How well do first-principles methods describe α-NaVO3?

Static dielectric constant: calculated: r2SCAN meta-GGA 6.61 | expt.: 17 (α, single crystal, along Z)